At the GGA-PBEsol level, ilmenite-type MnSnO3 shows a largest atomic spin magnetic moment of 4.398 μ_B.

At the r²SCAN level, InAl2P3 [Pmm2] (+1% uniaxial strain along [010]) shows a unit-cell parameter a of 3.963 Å, a b-axis lattice constant of 12.03 Å, a c of 5.579 Å, a ρ_calc of 3.267 g/cm3, a mean distance to the closest neighbouring atom of 2.402 Å and a smallest first-neighbour distance of phosphorus of 2.367 Å.

At the LDA level, hexagonal GaVGe2 [P63mc] (remark: doubtful: it includes the strain energy of another functional's geometry) shows a ΔHf of 0.32 eV/atom.

At the PBE+U level, GdCo12Cu [Fm-3c] shows a unit-cell parameter a of 11.20 Å.